monoclinic CuGeF4 [C2/c], at 6 GPa / DFT-PBEsol / magnetic moment: 0.16 μB per atom
CoZr4N5 [I4/m], spins alternating (001) planes / r²SCAN+rVV10 / magnetic moment: 0.00 μB per atom
orthorhombic NiCo3Fe4B4 [Amm2] / DFT-r2SCAN / magnetic moment: 1.14 μB per atom
tetragonal BiPd9Fe2 [I4/mmm] / DFT-PBEsol (remark: not the ground state) / magnetic moment: 0.74 μB per atom
tetragonal Ni5Co3 [P4/mmm] / DFT-PBEsol / magnetic moment: 1.02 μB per atom
Hf2Mn3Fe [R-3m] / OFR2 / magnetic moment: 0.60 μB per atom
rhombohedral AlNiLa2O6 [R-3] / PBEsol+U / magnetic moment: 0.10 μB per atom
LaCmBr3Cl3 [P-6], +3% uniaxial strain along [11-20] / r²SCAN50 / magnetic moment: 0.88 μB per atom
cubic ZnCu2O4 [Fd-3m] / v2-sregTM / magnetic moment: 0.57 μB per atom
CrPt12Sn3 [P4/mmm] / optPBE-vdW / magnetic moment: 0.18 μB per atom
trigonal VNbI6 [P-31m], +1.5% uniaxial strain along [11-20] / DFT (LDA) / magnetic moment: 0.36 μB per atom
orthorhombic cupric chromate (CuCrO4) [Cmcm], +1.6% uniaxial strain along [100] / M06-SX / magnetic moment: 0.17 μB per atom
cubic NiUSr2O6 [Fm-3m] / DFT-r2SCAN / magnetic moment: 0.20 μB per atom
hexagonal Ag3Dy3Si2Ge [P-62m] / DFT-HSE06 / magnetic moment: 1.68 μB per atom
tetragonal Ni4Pt3Mn [P4/mmm], +0.5% biaxial strain in the (001) plane / DFT-r2SCAN (remark: not the ground state) / magnetic moment: 1.05 μB per atom
monoclinic NiPd3Mn2 [C2/m], -1.6% uniaxial strain along [010] / DFT-PBEsol / magnetic moment: 1.51 μB per atom
hexagonal Ni4BaO7 [P63/m] / DFT-r2SCAN / magnetic moment: 0.33 μB per atom
PuB12 [Fm-3m], +3% uniaxial strain along [001] / DFT-HSE06 / magnetic moment: 0.36 μB per atom
Cu2Sb-type MnAlGe [P4/nmm], -0.75% biaxial strain in the (001) plane / DFT-HSE06 / magnetic moment: 1.02 μB per atom; vs expt.: unstrained MnAlGe (Cu2Sb type, P4/nmm): saturation moment per atom = 0.567 μB
rhombohedral VCrF6 [R-3] / DFT-HSE06 / magnetic moment: 0.62 μB per atom
orthorhombic Co5Cu [Cmmm], +2.25% biaxial strain in the (100) plane / DFT-HSE06 / magnetic moment: 1.61 μB per atom
tetragonal PtCo8 [I4/mmm], on the lattice of Co8Ni / DFT-PBEsol / magnetic moment: 1.46 μB per atom
tetragonal Ni4CoMn3 [P4/mmm] / SCAN / magnetic moment: 1.82 μB per atom
cubic Zn12Cr [Im-3], on the lattice of CrAl12 / HSE12s / magnetic moment: 0.32 μB per atom
beta-oxygen [R-3m] / SCAN+rVV10 / magnetic moment: 1.00 μB per atom
rhombohedral FeNaSb2O6 [R3] / DFT-HSE06 (remark: not the ground state) / magnetic moment: 0.50 μB per atom
trigonal Sn2NiCo6Si2 [P3m1] / DFT-HSE06 / magnetic moment: 0.77 μB per atom
Ca2TaTiO6 [R3], on the lattice of Ca2TaPbO6 / DFT-r2SCAN / magnetic moment: 0.10 μB per atom
monoclinic Ir7CoPd4 [C2] / WC / magnetic moment: 0.22 μB per atom
trigonal CrNb3Zr2N6 [P3m1], spins alternating (10-10) planes / DFT-HSE06 / magnetic moment: 0.00 μB per atom
NpS [Pm-3m] / PBEsol+D3(BJ) / magnetic moment: 2.20 μB per atom
tetragonal CoMnCaBaO5 [I4/mmm], +2% uniaxial strain along [001] / vdW-DF2 / magnetic moment: 0.71 μB per atom